According to PBEsol, tetragonal In$_{2}$Ga$_{3}$N$_{5}$ (I$\bar{4}$m2) (remark: doubtful) has a hole mass (harmonic mean over directions) of 0.177 m_e. At the mBJ level, orthorhombic Ca$_{3}$GeS$_{4}$ (Pmm2) shows a hole mass (harmonic mean over directions) of 0.543 m_e.